Calculated properties

DFT (PBEsol) run on LiAlSe2 in I-42d, (110) surface, 6.2 Å film finished: surface formation energy = 0.55 J/m²
DFT (PBEsol) run on NbTi2C, (100) surface slab, film thickness ~10 Å, plane indexed on the ordered lattice, Al replacing the outermost Ti atoms finished: near-Fermi-level density of states (DOS, window half-width ≈ 0.2 eV) = 0.695 states/eV per atom
HSE06@PBE run on monoclinic diindium trioxide (In2O3) in C2/m, no. 12, (001) surface, film 19.8 angstroms in thickness finished: EA = 5.48 eV [measured: In2O3 (Ia-3): electron affinity = 4.5 eV]
SevenNet-0 (machine-learned potential) run on monoclinic Co8RhIrRu4 in Pm, no. 6 finished: highest Γ-point phonon frequency of the simulation cell = 291.9 cm^-1, Ru2IrCo4–Ru2RhCo4 mixing energy (R3m endmembers as reference) = -1.406 meV/atom
DFT (r2SCAN) run on orthorhombic ordered ZnS0.6Se0.4 in Imm2, no. 44, (010) surface, film 9.7 angstroms in thickness finished: average nearest-neighbor distance ⟨d_NN⟩ = 2.317 Å, film thickness measured between the outermost atomic centers = 8.022 Å, shortest interatomic distance d_min = 2.258 Å
HLE17 run on Mg2Ir3Zn6 in C2/m, neutral Ir vacancy (next to 1 Ir, 3 Mg and 8 Zn), 33-atom cell finished: near-Fermi-level density of states (DOS, window half-width ≈ 0.4 eV) = 0.343 states/eV per atom
optB88-vdW run on monoclinic WNb2TaS2O6 in Cm, no. 8 finished: near-Fermi-level density of states (DOS, window half-width ≈ 0.4 eV) = 0.364 states/eV per atom
DFT (r2SCAN) run on trigonal Sn6Cu3Au2Co in P3m1, no. 156, Zn_Cu (next to 1 Co, 1 Cu and 6 Sn), site fraction 1/9 finished: near-Fermi-level density of states (DOS, window half-width ≈ 0.4 eV) = 0.415 states/eV per atom
DFT (PBEsol) run on cubic AlCoVTi in F-43m, no. 216 finished: Voigt–Reuss–Hill shear modulus = 95.05 GPa, polycrystalline Young's modulus (Hill) = 239.2 GPa, elastic stiffness coefficient c11 = 272.9 GPa, elastic stiffness coefficient c12 = 110.9 GPa, elastic stiffness coefficient c44 = 105.8 GPa, maximum spin magnetic moment on a single atom = 2.110 μB
BEEF-vdW run on hexagonal Al3PtTa2 in P6_3/mmc, no. 194 finished: E_form = -0.61 eV atom⁻¹
hybrid DFT (HSE06) run on NbWMo2 in Immm, (100) surface, 7.9 Å film finished: electron work function = 3.94 eV
HSE06+D3 run on Hf3S3Se2Te in Cm, sheet, 1 layer finished: E_vac − E_VBM = 5.49 eV
MACE-MPA-0 (machine-learned potential) run on orthorhombic VSr3N3 in Cmcm, no. 63, Va_V^{0}, 28-atom cell, chemical potentials of the pure elements finished: defect formation energy = 5.03 eV
TM run on PdAu6 in P4/mmm, neutral Pd interstitial, 28-atom cell finished: near-Fermi-level density of states (DOS, window half-width ≈ 0.4 eV) = 0.319 states/eV per atom
hybrid DFT (HSE06) run on ZnGaAlS4 in I-4 finished: computed largest energy gap near the Fermi level = 4.032 eV, computed electronic gap between occupied and empty levels = 4.032 eV
hybrid DFT (HSE06) run on monoclinic Bi2Sr2O4BrCl in Pm, no. 6 finished: computed E_g = 4.69 eV